RPBE//r²SCAN+rVV10 gives the etch step (*O)2Si(OH)2 + HF(g) → (*O)2SiF(OH) + H2O(g) (HF replacing OH, with a neighbouring group of the surface as the proton's relay) on amorphous SiO2 (4.1 OH/nm²) (Si site with initial Si–O bond lengths of 1.60, 1.63, 1.64 and 1.64 Å, cell area 1.45 nm²) (remark: not checked against measurements; a better way to the gas may need less; one patch of a glass that a learned potential made; one site of one small amorphous model; the surface is metastable, as it has a lower form) a desorption energy of the gaseous product of -0.41 eV.
ωB97M-V//r²SCAN+rVV10 predicts that the etch step *NH2 + *NH → *N + NH3(g) (NH3 forming from NH2 and a neighbouring NH; once the site has reacted with 3 HCl) on Si3N4(0001) (β phase, bare surface) (surface unit cell of 1.50 nm²) (remark: not checked against measurements; the surface is metastable, as it has a lower form) has a desorption energy of the gaseous product of 2.13 eV.
rev-vdW-DF2//r²SCAN+rVV10 predicts that the reaction Ru(cymene)(chd) → Ru(cymene)* + chd (Ru(cymene)(chd) = (1,3-cyclohexadiene)(p-cymene)ruthenium) on OH-terminated amorphous Al2O3 (7.2 OH nm⁻²) (1.11 nm² surface unit cell) (remark: not checked against measurements; one patch of a glass that a learned potential made; other bonds change too; the adsorbed product is no minimum; the slab has a lower form) has a desorption energy of the gaseous product of 0.88 eV.
HSE06-D3(BJ)//r²SCAN+rVV10 gives the etch step (*Si)GeCl3 + Cl(g) → *Si• + GeCl4(g) (Cl• breaking the last Ge-Si back bond, from the Ge side) on Si(111) with one H on each top Si atom (surface unit cell of 1.15 nm²) (remark: not checked against measurements; its electronic state is in doubt) a desorption energy of the gaseous product of 0.51 eV.
HSE06-D3(BJ)//r²SCAN+rVV10 predicts that the reaction SiH4(g) + Cl* → SiH3* + HCl(g) (exchange with a surface group; the two bonds swap partners) at a surface Ge atom next to Ge on Cl-covered Si(001)-2×1 (2.36 nm² cell) (remark: not checked against measurements; includes a rearrangement after desorption; other bonds change too) has a desorption energy of the gaseous product of -0.12 eV.